First-principles data

TASK predicts that interstitial H near the interface of amorphous SiO2 on monolayer MoS2 (0.4 Å into the monolayer MoS2 from interface 1, bonded to 1 O at charge +1, bonded to 1 S at charge -1) (remark: one site in one model; the same calculation in HSE06 missed its lab check) has an ε(0/-1) − E_VBM (monolayer MoS2) of 1.68 eV.